Calculated properties

compound & space group & method & CIE 1976 lightness & color coordinate a* & CIE b* & C* (CIELAB color) \\
\hline
NaAuSnTe₂ & P2/c & r²SCAN+rVV10 & 70 & 0.00 & -4 & 5 \\
LaMgCu₂ & R-3m & DFT (r2SCAN) & 80 & 0.00 & 8 & 8 \\